Q: What does DFT (r2SCAN) give for a MgCoB(101) slab (P4/nmm, No. 129) (11.9-Å-thick slab)?
A: The ⟨d_NN⟩ is 2.164 Å, the separation of the film's two opposite outermost atomic planes is 11.15 Å and the minimum distance between any two atoms is 1.895 Å.

Q: What does DFT-PBEsol give for a LaNiGa(11-20) slab (P63/mmc, No. 194) (6.4-Å-thick slab)?
A: The WF is 3.49 eV.

Q: What does DFT (r2SCAN) give for MgCd2Se3 (P-3m1, No. 164)?
A: The cell volume per atom is 22.2 Å^3/atom.

Q: What does hybrid DFT (HSE06) give for a (100) surface slab of TiTaSi (film thickness ~11 Å, plane indexed on the ordered lattice)?
A: The WF is 4.07 eV.

Q: What does DFT (r2SCAN) give for the (11-20) surface of Ca3N2 (P-3m1) (5.8 Å film)?
A: The γ_surf is 1.28 J/m^2.

Q: What does HISS give for a Vac_Sn^0 center in V6SnGe (Pm-3, No. 200) (32-atom host supercell)?
A: The N(E) within ~0.4 eV of E_F is 0.737 states/eV per atom.

Q: What does DFT (r2SCAN) give for a V_Co^0 center in CoPt2Ni (Pmm2, No. 25) (32-atom host supercell)?
A: The N(E) within ~0.4 eV of E_F is 0.912 states/eV per atom, the spin polarisation of the electronic states near the Fermi level is -59.88 %, the net magnetic moment of the simulation cell (spin only) is 27.19 μ_B and the maximum site-projected spin moment is 2.216 μ_B.

Q: What does hybrid DFT (HSE06) give for a (001) surface slab of La2Rh2Zn (thickness ≈ 12 Å, indices referred to the ordered cell, Cu substituted for the outermost Rh)?
A: The WF is 3.45 eV.

Task: estimate the DFT (r2SCAN) result for a V_C^0 center (site 1 of 4) in ZrNb4CrC6 (P2/m, No. 10) (supercell size: 24 atoms, reference: pure elements) (remark: not the ground state; doubtful).
Answer: formation energy E_f 0.66 eV

Q: What does DFT (r2SCAN) give for NbB4 (C2/m, No. 12)?
A: The N(E) within ~0.4 eV of E_F is 0.285 states/eV per atom, the VRH shear modulus G is 197.4 GPa, the modulus of elasticity (Hill average) is 468.6 GPa, the polycrystalline Poisson's ratio ν (Hill average) is 0.187, the longitudinal sound velocity v_l (polycrystalline) is 10.17 km/s and the isotropic aggregate V_S is 6.309 km/s.

Task: estimate the DFT (LDA) result for a Pd_Sn^0 center in FePd9Sn2 (P4/mmm, No. 123) (supercell size: 24 atoms, reference: pure elements) (remark: doubtful: it includes the strain energy of another functional's geometry).
Answer: formation energy E_f 2.27 eV

Task: estimate the DFT (r2SCAN) result for an In_Nb center in NbPd2 (Immm, No. 71) (on 1 of 9 sublattice sites).
Answer: substitutional energy 0.46 eV

Task: estimate the DFT (LDA) result for a Ca_Bi^0 center in CaRuBi2O8 (P2/m, No. 10) (24-atom host supercell).
Answer: N(E) within ~0.4 eV of E_F 0.363 states/eV per atom

Task: estimate the DFT (LDA) result for TiSn3SAsSe6 (Cm, No. 8) (small pair separation) (remark: doubtful: it includes the strain energy of another functional's geometry).
Answer: pair binding energy (negative = bound) -0.483 eV

Task: estimate the DFT (r2SCAN) result for the (110) surface of Sc2FeAg (P4/mmm) (8.8 Å film) (remark: doubtful).
Answer: WF 3.79 eV

Q: What does SOGGA give for a HfPtPdCu(100) slab (I-4m2, No. 119) (4.0-Å-thick slab) (remark: doubtful: it includes the strain energy of another functional's geometry)?
A: The γ_surf is 2.36 J/m^2.